| Formula | System | Functional | Remark | Result |
|---|---|---|---|---|
| hydroxylated (-111) surface of monoclinic HfO2 with terminal and bridging OH coverages of 2.3 and 2.3 nm⁻², respectively | MoO2Cl2 adsorbed on a full inhibitor layer of butanethiol (bound by BuSH + OH* → C4H9S* + H2O; 3.8 per nm²), less one molecule per cell,, A = 1.31 nm² per cell | transition-state theory on HSE06-D3(BJ)//r2SCAN+rVV10 | not checked against measurements; with estimated vibrations | Arrhenius activation energy of molecular desorption (400 °C) 2.03 eV; log10 of the rate constant of molecular desorption in s⁻¹ (250 °C) -2.5; log10 of the rate constant of molecular desorption in s⁻¹ (400 °C) 1.9; log10 of the rate constant of molecular desorption in s⁻¹ (550 °C) 4.6 |
| bare TiN(100) | reaction Si2Cl6 → Si(SiCl3)Cl2* + Cl* at a full inhibitor layer of butanethiol (bound by BuSH → C4H9S* + ½ H2; 5.6 per nm²), less one molecule per cell,, 1.78 nm² cell | optB88-vdW//r2SCAN+rVV10 | not checked against measurements; a product has no bond to the surface, and might desorb; includes a rearrangement of the surface; other bonds change too; the inhibitors move aside, over an unknown barrier; the reference layer relaxed to a lower form | reaction energy (from the separated reactants to the adsorbed products) -0.21 eV |
| amorphous SiO2 with 4.1 OH per nm² | reaction O-H* + HfCl4 → O-HfCl3* + HCl at a full inhibitor layer of (tert-butyl)(dimethylamino)dimethylsilane (bound by SiMe2(tBu)(NMe2) + H* → SiC6H15* + C2H7N; 2.1 per nm²), less one molecule per cell,, 1.45 nm² cell, gas at 10 Pa | transition-state theory on rev-vdW-DF2//r2SCAN+rVV10 | not checked against measurements; one patch of a glass that a learned potential made; the slab has a lower form; with estimated vibrations | Arrhenius activation energy of the reaction from the adsorbed state (250 °C) 0.51 eV; log10 of the rate constant of the reaction from the adsorbed state in s⁻¹ (250 °C) 8.2; log10 of the reverse rate constant in s⁻¹ (250 °C) 11.5; log10 of the reaction probability per collision (250 °C) -1.8 |
| clean tungsten (110) surface | reaction C8H17S* + H2O → OctSH + OH* at a full inhibitor layer of 1-octanethiol (bound by OctSH → C8H17S* + ½ H2; 6.1 per nm²), A = 1.48 nm², P = 10 Pa | transition-state theory on r2SCAN+rVV10 | this method missed its lab check on layers' densities and losses; a higher saddle may lie on the way | log10 of the reverse rate constant in s⁻¹ (250 °C) 11.4; log10 of the reaction probability per collision (250 °C) -16.9 |
| clean ruthenium (0001) surface | bis(ethylcyclopentadienyl)ruthenium adsorbed on a full inhibitor layer of benzoic acid (bound by PhCOOH → C7H5O2* + ½ H2; 1.9 per nm²), less one molecule per cell,, A = 1.57 nm² per cell | transition-state theory on r2SCAN+rVV10 | not checked against measurements; the inhibitors move aside, over an unknown barrier; with estimated vibrations | Arrhenius activation energy of molecular desorption (250 °C) 2.78 eV; log10 of the prefactor of molecular desorption in s⁻¹ (250 °C) 18.5; log10 of the rate constant of molecular desorption in s⁻¹ (150 °C) -14.7; log10 of the rate constant of molecular desorption in s⁻¹ (250 °C) -8.3; log10 of the rate constant of molecular desorption in s⁻¹ (350 °C) -4.0 |